Calculated properties

Co2PdTa4Se12 (C2/m) | r²SCAN+rVV10 | states at Fermi level with spin-orbit coupling 0.06 per eV per atom
KV5Te8 (C2/m) | r²SCAN+rVV10 | states at Fermi level with spin-orbit coupling 0.42 per eV per atom
ZrAuGa (P63mc) | r²SCAN | states at Fermi level with spin-orbit coupling 0.30 per eV per atom
Hf3CoIrCuAl3 (P-6) | r²SCAN | states at Fermi level with spin-orbit coupling 0.21 per eV per atom | cohesive energy with spin-orbit coupling 5.53 eV/atom
Fr3Ag2Br7 (I4/mmm) | r²SCAN+rVV10 | states at Fermi level with spin-orbit coupling 0.20 per eV per atom
Pr3Tl (Pm-3m) | r²SCAN (remark: 4f levels left out) | states at Fermi level with spin-orbit coupling 1.03 per eV per atom
Hf2Ni3IrSi4 (P-4m2) | r²SCAN | states at Fermi level with spin-orbit coupling 0.29 per eV per atom | cohesive energy with spin-orbit coupling 5.88 eV/atom
Sc3AuAl2 (P4/mmm) | r²SCAN | states at Fermi level with spin-orbit coupling 0.55 per eV per atom
Y3CuAu3 (Imm2) | r²SCAN | states at Fermi level with spin-orbit coupling 0.58 per eV per atom
MnIrZnGa (F-43m) | r²SCAN | states at Fermi level with spin-orbit coupling 0.31 per eV per atom
Y2PtAg (Fm-3m) | r²SCAN | states at Fermi level with spin-orbit coupling 0.64 per eV per atom
Ca2Pt5P2 (P4/mmm) | r²SCAN | states at Fermi level with spin-orbit coupling 0.28 per eV per atom | cohesive energy with spin-orbit coupling 4.97 eV/atom
Sc4Ge2Sb (I-42d) | r²SCAN | states at Fermi level with spin-orbit coupling 0.63 per eV per atom
Mn2Pt9Sb (P4/mmm) | r²SCAN | states at Fermi level with spin-orbit coupling 0.67 per eV per atom
Ca3In4Sn (Cmcm) | r²SCAN | states at Fermi level with spin-orbit coupling 0.37 per eV per atom
Na3Tl2TaSe6 (C2/m) | r²SCAN+rVV10 | states at Fermi level with spin-orbit coupling 0.13 per eV per atom
Mn2PaO6 (I4/mmm) | r²SCAN+U | states at Fermi level with spin-orbit coupling 0.15 per eV per atom
La6Si2Te3Se (C2/m) | r²SCAN+rVV10 | states at Fermi level with spin-orbit coupling 0.39 per eV per atom
ScPdPtGa (F-43m) | r²SCAN | states at Fermi level with spin-orbit coupling 0.45 per eV per atom
Li2CdSn (Fm-3m) | r²SCAN | states at Fermi level with spin-orbit coupling 0.26 per eV per atom
Ta3Co8Al (P3m1) | r²SCAN | states at Fermi level with spin-orbit coupling 1.08 per eV per atom | cohesive energy with spin-orbit coupling 5.40 eV/atom
BaSrCu3AmO6 (P4mm) | r²SCAN | states at Fermi level with spin-orbit coupling 0.27 per eV per atom
WMnPt2 (P4/mmm) | r²SCAN | states at Fermi level with spin-orbit coupling 0.60 per eV per atom | cohesive energy with spin-orbit coupling 5.72 eV/atom
La2Ir4InAs3 (P-4m2) | r²SCAN | states at Fermi level with spin-orbit coupling 0.46 per eV per atom